Calculated properties

1. Au3TaTe4 (space group P-42m), -1% biaxial strain in the (001) plane: r2SCAN relative change in the (001) interplanar spacing 0.794 %
2. tetragonal ordered Al2Sn0.5Si0.5Te (space group I-4, #82), (001)-plane biaxial strain: +1%: HSE06 relative change in the (001) interplanar spacing -0.921 %
3. tetragonal Cd2Zr (space group I41/amd, #141), (001)-plane biaxial strain: -2.25%: r2SCAN relative change in the (001) interplanar spacing 3.130 %
4. La2PbI2 (space group R-3m), -1% biaxial strain in the (001) plane: HSE06+D3 relative change in the (001) interplanar spacing 0.762 %
5. tetragonal ordered Mg2Sc3Hf0.5Zr0.5 (space group I4/mmm, #139), (001)-plane biaxial strain: -2%: r2SCAN relative change in the (001) interplanar spacing 2.837 %
6. PtNi4Al5 (space group P4/m), -2% biaxial strain in the (001) plane: r2SCAN relative change in the (001) interplanar spacing 3.369 %
7. Cs2AgCuBr6 (space group I4/mmm), +3% biaxial strain in the (001) plane: r2SCAN relative change in the (001) interplanar spacing -1.238 %
8. tetragonal Cu8Ge (space group I4/mmm, #139), (001)-plane biaxial strain: -0.5%: r2SCAN relative change in the (001) interplanar spacing 0.650 %
9. Ta4VMn5 (space group P4/mmm), -1% biaxial strain in the (001) plane: r2SCAN relative change in the (001) interplanar spacing 0.537 %
10. tetragonal AgCuB2Se4 (space group I-4, #82), (001)-plane biaxial strain: +1%: HSE06 relative change in the (001) interplanar spacing -1.312 %
11. tetragonal VMo2Si2 (space group P4/mbm, #127), (001)-plane biaxial strain: +1.2%: r2SCAN relative change in the (001) interplanar spacing -1.156 %
12. tetragonal NbF4 (space group I4/mmm, #139), (001)-plane biaxial strain: +3%: r2SCAN+D3(BJ) relative change in the (001) interplanar spacing -0.354 %
13. tetragonal CsO2 (space group I4/mmm, #139), (001)-plane biaxial strain: -1.2%: r2SCAN relative change in the (001) interplanar spacing 0.185 %
14. tetragonal Al8NiCoRh6 (space group I4/mmm, #139), (001)-plane biaxial strain: +3%: r2SCAN relative change in the (001) interplanar spacing -1.998 %
15. tetragonal Bi2Eu2Yb2O (space group I4/mmm, #139), (001)-plane biaxial strain: +3%: PBEsol relative change in the (001) interplanar spacing -1.369 %
16. WMn2Ge (space group P4/mmm), +1.5% biaxial strain in the (001) plane: r2SCAN relative change in the (001) interplanar spacing -1.066 %